When HfO₂ with the monoclinic P21/c structure, Yb acceptors on 12.5% of the cation sublattice, O-site vacancies (3.12%) providing charge compensation (fully relaxed, single Hf₂₈Yb₄O₆₂ SQS) is calculated with HSE (remark: not checked against measurements), the average high-frequency dielectric constant ε∞ is 4.14.
When P42/nmc tetragonal ZrO₂ containing 12.5% titanium on the metal sites (fully relaxed, single Zr₂₈Ti₄O₆₄ SQS) is calculated with DFT-LDA (remark: not checked against measurements), the average high-frequency dielectric constant ε∞ is 5.74.
We ran DFT-LDA on P42/nmc tetragonal ZrO₂ containing 6.25% titanium on the metal sites (epitaxially strained to the (111) plane of the polar phase at -1% biaxial strain, in its own lowest-energy orientation, single Zr₃₀Ti₂O₆₄ SQS) (remark: not checked against measurements) and found that its average high-frequency dielectric constant ε∞ is 5.68.
When monoclinic (P21/c) Hf0.5Zr0.5O2 with S on 6.25% of the anion sites (fully relaxed, single Hf₁₆Zr₁₆O₆₀S₄ SQS) is calculated with HSE (remark: not checked against measurements), the average high-frequency dielectric constant ε∞ is 4.82.
We ran DFT-LDA on polar orthorhombic (Pca21) HfO2 with Al on 6.25% of the cation sites and F on 3.12% of the anion sites (stress-free, one quasi-random Hf30Al2O62F2 cell) (remark: not checked against measurements) and found that its average high-frequency dielectric constant ε∞ is 5.00.
We ran GGA-PBEsol on the tetragonal (P42/nmc) phase of HfO₂ doped with Sc on 18.8% of cation sites, with 4.69% of the O sites vacant for charge compensation (fully relaxed, single Hf₂₆Sc₆O₆₁ SQS) (remark: not checked against measurements; the tetragonal cell is distorted, and is tetragonal only on average; nearer to cubic than to tetragonal) and found that its average high-frequency dielectric constant ε∞ is 5.07.
We ran r²SCAN on Hf₀.₅Zr₀.₅O₂ with the monoclinic P21/c structure, B acceptors on 12.5% of the cation sublattice, O-site vacancies (3.12%) providing charge compensation (fully relaxed, single Hf₁₄Zr₁₄B₄O₆₂ SQS) (remark: not checked against measurements) and found that its average high-frequency dielectric constant ε∞ is 4.39.
We ran GGA-PBEsol on HfO₂ with the monoclinic P21/c structure, Lu acceptors on 6.25% of the cation sublattice, O-site vacancies (1.56%) providing charge compensation (fully relaxed, single Hf₃₀Lu₂O₆₃ SQS) (remark: not checked against measurements) and found that its average high-frequency dielectric constant ε∞ is 4.89.